Calculated properties

- polycrystalline θ-CuAl2 interconnect line with no liner, trench twice as deep as wide, 295 K, diffuse (p = 0) walls, grain length equal to conductor width: r2SCAN + a Boltzmann-Landauer line model (remark: not checked against measurements; some of the line model's inputs missed their lab checks; the grain boundaries' resistance may not be converged) resistivity added by grain-boundary scattering (10 nm wide trench) 9.03 μΩ cm, resistivity added by grain-boundary scattering (20 nm wide trench) 4.52 μΩ cm